Calculated properties

We ran Meep, on r2SCAN with the gap of HSE06 on dysprosium dititanate (space group #227) and found that its wire-grid extinction ratio (ER) at λ = 193 nm is 22.8 dB and its wire-grid transmission for the passed polarisation at 193 nm is 33 %.

When Cu$_{2}$NiO$_{4}$ (space group #15) is calculated with Meep, on r2SCAN+U with the gap of HSE06, the wire-grid extinction ratio (ER) at λ = 193 nm is 11.2 dB and the wire-grid transmission for the passed polarisation at 193 nm is 26 %.

When ordered Mg$_{2.25}$Zn$_{0.75}$N$_{2}$ (space group #123) is calculated with Meep, on r2SCAN with the gap of HSE06, the wire-grid extinction ratio (ER) at λ = 193 nm is 35.1 dB and the wire-grid transmission for the passed polarisation at 193 nm is 29 %.

When As$_{2}$Br$_{2}$Zn (space group #166) (gap: G0W0, wavelength: 193, period: 100, width: 30, height: 150) is calculated with Meep, on r2SCAN with the gap of G0W0@r2SCAN, the wire-grid extinction ratio (ER) at λ = 193 nm is 35.4 dB and the wire-grid transmission for the passed polarisation at 193 nm is 24 %.

We ran Meep, on r2SCAN with the gap of HSE06 on ordered Bi$_{2}$Te$_{1.5}$S$_{1.5}$ (space group #160) and found that its wire-grid extinction ratio (ER) at λ = 193 nm is 5.8 dB and its wire-grid transmission for the passed polarisation at 193 nm is 20 %.

We ran Meep, on r2SCAN with the gap of HSE06 on Ca3Zn4ON4 (space group R-3m) and found that its wire-grid extinction ratio (ER) at λ = 193 nm is 41.7 dB and its wire-grid transmission for the passed polarisation at 193 nm is 26 %.

We ran Meep, on r2SCAN with the gap of HSE06 on Na2SrS2 (space group P-3m1) and found that its wire-grid extinction ratio (ER) at λ = 193 nm is 35.1 dB and its wire-grid transmission for the passed polarisation at 193 nm is 28 %.

We ran Meep, on r2SCAN with the gap of HSE06 on rubidium tantalate (space group #160) and found that its wire-grid extinction ratio (ER) at λ = 193 nm is 40.8 dB and its wire-grid transmission for the passed polarisation at 193 nm is 26 %.